Simulation summary

We ran PBEsol on HSE06 geometries on Ca on Al's site next to Ge on Al's site in α-Al2O3 [R-3c] (charge +1, spin 1/2, about C1 symmetry, nucleus: Ca with 6 O at 2.06 to 2.37 Å, part of the defect, 4.08 Å from the atom with the most spin) (remark: the isotropic part lacks core polarization) and found that its isotropic ⁴³Ca hyperfine coupling a is -5.34 MHz and its axial ⁴³Ca hyperfine coupling b (A∥ = a + 2b) is -4.08 MHz. When Ca at the Al position paired with B at the Al position in w-AlN (charge +1, spin 1, about C1 symmetry, nucleus: Ca with 5 N at 2.18 to 2.92 Å, part of the defect, 2.92 Å from the atom with the most spin) is calculated with r²SCAN on HSE06 geometries (remark: the isotropic part lacks core polarization), the isotropic ⁴³Ca hyperfine coupling a is -5.38 MHz and the axial ⁴³Ca hyperfine coupling b (A∥ = a + 2b) is -3.31 MHz.